{"compound": "Ta16AlGa", "space_group": "C2/m", "method": "BEEF-vdW", "remark": "doubtful: it includes the strain energy of another functional's geometry", "enthalpy of mixing ΔH_mix from the I4/mmm end members Ta₈Al and Ta₈Ga [meV atom⁻¹]": 0.798}